DFT results

## Ag$_{2}$Hg$_{2}$SiSe$_{3}$S$_{2}$ [C2, No. 5]
r2SCAN meta-GGA results
net magnetization: 0.00 μB per atom